According to vdW-DF3-opt2, an isolated sheet of LiZnCl3 [Cmc21, no. 36] (3 layers) has a conduction-band effective mass of 0.43 mₑ.
At the r²SCAN level, ZrTi2Nb6 [C2/m] shows a shortest interatomic distance of 2.763 Å.
At the r²SCAN level, platinum substituting for silicon in alpha-iron disilicide (1 in 16) shows an energy of substitution of 0.12 eV.
At the r²SCAN level, a neutral As-on-Sn antisite in SnAs [I4mm] (32-atom cell) shows an average DOS within approximately ±0.4 eV of the Fermi level of 0.275 states/eV per atom.
According to HSE06, O substituting for N (site 2 of 3) in Nb3CN2 [P-6m2] (1 in 16) has an average DOS within approximately ±0.4 eV of the Fermi level of 0.288 states/eV per atom.
At the r²SCAN level, sulfur substituting for oxygen (5-fold site) in Na2BaMgP2O8 [P-3, no. 147] (1 in 24) shows a unit-cell edge length a of 5.323 Å, a c-axis lattice parameter of 7.098 Å, an average distance from the impurity site to its closest neighbour of 1.992 Å and a relative variation of the volume per atom of 2.793 %.
At the PBEsol level, WRh2 [I41/amd, no. 141] shows a bulk modulus B of 315 GPa.
According to r2SCAN+D3(BJ), magnesium substituting for platinum in Cr3Si-type Ti3Pt (1 in 8) has an energy of substitution of 3.77 eV.